Simulation summary

With HSE06 on r2SCAN geometries, we obtain for a Zn atom (bonded to 4 O; 3.67 Å from the defect) at an O vacancy holding one H (charge -1; as H on metal; the missing O was bonded to 3 Ga; nearest metals Ga at 1.5 Å, Ga at 1.9 Å, Ga at 2.0 Å, Zn at 2.5 Å and Zn at 3.4 Å) in amorphous ternary oxide containing gallium and zinc in a mole ratio of 1 to 2 (remark: such values missed their lab check; a learned potential made the glass; it may ionize in a larger cell; metals trap two of the electrons, and in HSE06 such forms are almost never as stable as charge +1) a ⁶⁷Zn C_Q of 19.1 MHz. With ωB97M-V/SMD//B3LYP-D4, we obtain for the oxidation of the Si–H bond in the silicon cluster model SiH(SiH₃)F–H by HO₂⁻ in aqueous solution (microsolvated by 3 additional H2O, c(etchant) = 1 mol/L, oxidation in multiple steps) (remark: this method missed its lab check; no saddle was found, so a constrained structure stands in for it) an electronic energy of TS1 (Si–O bond formation) relative to the isolated reactants of -30.8 kJ/mol. With HISS, we obtain for As on O's site in monoclinic ZrO2 (space group P21/c) (on the O site with 3 Zr neighbours at a mean 2.09 Å, net spin 1 μB at charge +2 and 0 μB at charge +1) (remark: it has rearranged away from the named sites; one charge is never the lowest (negative U); such values missed their lab check) a classical (Franck-Condon) emission energy for radiative electron capture at charge +2 of 1.87 eV and an E_opt (vertical), electron photoionization to the conduction band from charge +1 of 4.00 eV. Calculations on an ordered monolayer of the carboxylic acid C8H8O2 (R-COOH → RCOO* + H*, R = benzyl, H* on a surface anion) on bare rutile TiO2(110) (5.23 molecules per nm², 2 per cell) with optB88-vdW on rev-vdW-DF2 geometries (remark: this kind of calculation missed its lab check; sensitive to the slab's thickness; such changes were mostly too negative; not every molecule is bonded to the surface; protons moved, so the layer isn't quite the equation's product) yield a ΔΦ (vacuum level shift, no band bending) of -1.86 eV. With HSE06 hybrid DFT, we obtain for a Sc-on-Si substitution paired with an interstitial O atom in 4H-silicon carbide (4H polytype, charge 0, spin 1/2, on the quasi-cubic site of Si, about Cs symmetry, nucleus: C with 1 O at 1.36 Å, 2 Si at 1.83 Å and 1 Sc at 2.42 Å, with the most spin) a ¹³C isotropic hyperfine parameter a_iso of 68.4 MHz, a b(¹³C) (where A∥ = a + 2b) of 61.3 MHz, a net spin within the atom's Voronoi cell of 0.618 electrons, an integrated s spin density inside the atomic PAW sphere of 0.021 electrons and a spin-up minus spin-down p occupation in the atom's PAW sphere of 0.327 electrons. With ωB97M-V/SMD//B3LYP-D4, we obtain for the second intermediate in the aqueous cleavage of the Si-Ge bond of Si(OH)₃-GeH₃ (a cluster model of SiGe) by water (helped by H₃PO₄) (3 further explicit waters, etchant at 1 mol/L, associative path; at this point: with the bond broken and a new group on the center) a partial charge on the central Si from IAO population analysis of 1.95 e and an IAO charge on the leaving Ge of -0.34 e. Calculations on Mg diffusing interstitially in hexagonal molybdenum monocarbide (MoC) (space group P6̄m2) with RPBE on r2SCAN geometries (remark: not checked against measurements) yield a barrier to migration parallel to the (001) plane of 1.33 eV, an upper bound on the barrier to 3D long-range migration, E_m of 3.45 eV and a dissolution energy of Mg at the rate-limiting saddle point (reference: bulk magnesium) of 9.37 eV. With r2SCAN+rVV10//rev-vdW-DF2, we obtain for SiH₂Cl(ads) on Si-terminated t-MoSi₂(112) (Br precoverage = 6.5 nm⁻²) (surface cell area 1.24 nm²) (remark: the same calculation in rev-vdW-DF2 missed its lab check on clean surfaces; the surface itself rearranges; the layer rearranges into a higher form than its reference, and a lower one may exist; an adsorbed state may be short-lived; the layer has a lower arrangement that the search missed) a change in adsorption energy relative to the clean surface (positive = weaker binding) of 0.83 eV. With PBEsol ΔSCF on r2SCAN+rVV10 geometries, we obtain for a Si atom (bonded to 4 Cl, and to O of the surface) of intact adsorbed SiCl4 on monoclinic HfO₂(001) hydroxylated to 7.6 bridged OH groups/nm² (adsorbate coverage of 0.95 per nm²) (remark: not checked against measurements) a Si 2p3/2 core-level shift with respect to Si bound to 4 Cl atoms in gaseous SiCl₄ of -1.63 eV. Calculations on the TS of the protolysis BBr₂Cl(g) + HCl(g) → BBrCl₂(g) + HBr(g) (singlet pathway) with ωB97X-D3(BJ) yield an interatomic distance R(B-Br) of the cleaving bond of 2.17 Å, a breaking-bond B-Br MBO of 0.82, an interatomic distance R(H-Cl) of the cleaving bond of 1.56 Å, a breaking-bond H-Cl MBO of 0.45, a distance between the B and Cl atoms of the bond being made of 1.97 Å and a Mayer bond order of the incipient B···Cl bond of 0.85. Calculations on a gallium dangling bond back-bonded to three N atoms with an S atom added, near the interface of SiO₂ on the polar faces of GaN (0.7 Å deep in GaN, interface 1, Ga-face (0001) GaN/SiO₂) with HISS (remark: one site in one model; a metastable level in HSE06; a lower structure may be missing; the passivant also bonds to other atoms; the same calculation in HSE06 missed its lab check) yield an E_t − E_v (+2/+1), GaN of 0.19 eV, an E_t − E_v (+1/0), GaN of 2.60 eV and an E_t − E_v (0/-1), GaN of 2.17 eV. With RPBE//r2SCAN+rVV10, we obtain for the etch step (*O)2SiF2 + NF3(g) → (*O)SiF3 + *ONF2 (NF3 breaking the Si-O back bond) on a-SiO₂ with a surface fluorine concentration of 4.1 at./nm² (Si site with initial bond lengths Si-F 1.56, 1.58 Å and Si-O 1.60, 1.61 Å, breaking the 1.61 Å bond, 1.45 nm² cell) (remark: not checked against measurements; one patch of a glass that a learned potential made; one site of one small amorphous model; the surface is metastable, as it has a lower form) an initial-state adsorption energy E_ad (negative for binding) of 0.27 eV, a reaction energy ΔE_r (product relative to isolated reactants) of 0.22 eV and a ΔE_rxn (separated reactants → product, best site found) of 0.03 eV. With ωB97X-D3(BJ), we obtain for the formation of [CuH(acac)Cl] from [Cu(acac)] and HCl by gas-phase oxidative addition (acac: acetylacetonate) (remark: a species has a lower, rearranged form; a species is a high-lying triplet, not what would really form) a charge on the copper centre in the product by Hirshfeld partitioning of 0.57 e. Calculations on the 18 Zn atoms in a-InGaZnO (In:Ga:Zn = 1:2:1) (pristine structure from quench run 8) with r2SCAN with semicore states (remark: such values missed their lab check; a learned potential made the glass) yield an overall mean magnitude of the ⁶⁷Zn NMR quadrupolar coupling C_Q of 27.6 MHz, an average absolute nuclear quadrupole coupling constant (C_Q) of ⁶⁷Zn for the 14 sites with 4-fold oxygen coordination of 27.1 MHz and an average absolute nuclear quadrupole coupling constant (C_Q) of ⁶⁷Zn for the 3 sites with 5-fold oxygen coordination of 20.4 MHz. Calculations on GaSb (F-43m) at a substitutional Te doping level of 2.7×10²⁰ cm⁻³ (Sb-site dopant fraction x = 1.56%) (periodic impurity array (q = 0), undoped r2SCAN+rVV10 latt. params., w/o SOC) with TASK on r2SCAN geometries (remark: not checked against measurements) yield an electron–dopant scattering potential (rms matrix element × cell volume) for states 0.89 Å⁻¹ apart and 0.18 eV from the band edge of 97 eV Å³. With harmonic transition-state theory on RPBE//rev-vdW-DF2, we obtain for the elementary step cyclo[CH(CH₂CH₃)CH₂CH₂CH₂CH₂]* → cyclo[C(CH₂CH₃)CH₂CH₂CH₂CH₂]* + H* on the Ir(100) surface a log₁₀(k_−1/s⁻¹), reverse step, per site with θ = 1 for each reacting adsorbate, T = 300 °C of 6.4 and a log₁₀ of the surface reaction probability per collision from the gas phase at 300 °C of -15.4. With r2SCAN meta-GGA, we obtain for an O atom (bonded to 2 In and 1 Ga; 3.83 Å from the defect) at an O vacancy (charge +2; the missing O was bonded to 2 In and 1 Ga; nearest metals Ga at 2.1 Å, In at 2.3 Å, In at 2.4 Å, In at 3.4 Å and In at 3.6 Å) in amorphous ternary oxide containing indium and gallium in a mole ratio of 2 to 1 (remark: such values missed their lab check; a learned potential made the glass) a ¹⁷O quadrupole coupling constant (C_Q) of 4.46 MHz and an asymmetry η_Q of the quadrupole coupling tensor of 0.41. Calculations on N on Si's site with added H near the interface of SiO2 on Si0.75Ge0.25(001) strained to Si (8.1 angstroms inside the Si₀.₇₅Ge₀.₂₅ from interface 1) with r2SCAN meta-GGA (remark: one site in one model; not checked against measurements) yield a binding energy of H relative to a free H atom (positive if bound), charge state +1 before and after binding of 2.32 eV. With ωB97X-D3(BJ), we obtain for the gas-phase protolysis SiHI2CH3 + HI → SiHI3 + CH4 a change in entropy from reactants to products at 298 K and 1 bar of -17.8 J/(mol K) and a vibrational zero-point term in Δ_rH of 8.4 kJ/mol. With RPBE on r2SCAN geometries, we obtain for silicon impurity atoms dissolved in hexagonal hafnium diboride (HfB₂) (space group P6/mmm) (chemical-potential range limited by precipitation of the pure elements or by vacancies forming spontaneously, without other compounds as competing phases) (remark: the same calculation in r2SCAN missed its lab check; may not be converged with the cell's size; this route is in doubt) an equilibrium activation energy Q for diffusion via Hf vacancies in the Hf-rich limit, measured from its lowest-energy site of 12.60 eV and an activation energy for Hf-vacancy-mediated diffusion at equilibrium under B-rich conditions, referenced to the most stable site of 5.26 eV. Calculations on a Zn atom (bonded to 4 O; 3.90 Å from the defect) at an O vacancy holding one H (charge +1; as H on metal; the missing O was bonded to 2 Ga and 1 Zn; nearest metals Ga at 1.5 Å, Ga at 2.1 Å, Zn at 2.3 Å, Ga at 3.3 Å and Ga at 3.4 Å) in amorphous ternary oxide containing gallium and zinc in a mole ratio of 1 to 1 with r2SCAN meta-GGA (remark: such values missed their lab check; a learned potential made the glass) yield a ⁶⁷Zn C_Q of -22.2 MHz and an asymmetry η_Q of the quadrupole coupling tensor of 0.85. Calculations on heavily doped InGaZnO₄ (R3m) in which 1.4×10²¹ tellurium atoms per cm³ replace 11.1% of the gallium atoms (Ga/Zn layer-ordered crystal, periodic neutral dopants on C_s sites, pristine r2SCAN cell, no SOC) with TASK on r2SCAN geometries (remark: not checked against measurements; another form is close in energy, and other methods may prefer it) yield a mean energy of the minority-spin Te p level in the conduction band (above the valence band edge) of 2.96 eV, a bottom of the minority-spin Te p level in the conduction band (above the valence band edge) of 2.91 eV, a top of the minority-spin Te p level in the conduction band (above the valence band edge) of 2.99 eV, a filling of the minority-spin Te p level in the conduction band of 0.0 % and a share on Te of the minority-spin Te p level in the conduction band of 54 %. Calculations on Si impurity at the fcc Cu Σ9[11̄0](111)/(1̄1̄5) asymmetric tilt grain boundary (areal solute density 1/1.00 nm⁻²) with RPBE (remark: the same calculation in r2SCAN missed its lab check) yield a segregation energy at the most stable site, relative to a substitutional site in bulk Cu (negative = favorable segregation) of -0.21 eV. With HSE06 hybrid DFT, we obtain for a near-interface Si vacancy with added H at HfO₂ on Si(001) (interface 1 (HfO₂ on the upper Si(001) face), 3.1 Å into the Si) (remark: one site in one model; one charge is only metastable; this method missed its lab check) a -1/-2 trap level above the silicon valence band edge of 1.42 eV.